With PBE, we obtain for rhombohedral Ge₇Si₃ (R3m) ((101̄0) in-plane biaxial strain of -1.6%) (remark: doubtful: the gap is so narrow that the bands may be inverted) a hole mass (harmonic mean over directions) of 0.083 m_e.